Computed values

dehydrated a-SiO₂ surface carrying free OH groups (1.4 per nm²) alongside strained, exposed Si atoms, C atom (in C5HF6O2; bonded to H and 2 C) of reacted hexafluoroacetylacetone (enol) (split into C5HF6O2 (on Si) and H (on O)), coverage 0.69 per nm² / PBEsol ΔSCF on r2SCAN+rVV10 geometries (remark: its lab check passed, but had no case like this; one small patch, and a learned potential made the glass; the surface is metastable, as it has a lower form; other products may be lower) / E_B(C 1s) (adsorbate-free surface E_vac = 0, calibrated to one experimental line): 291.20 eV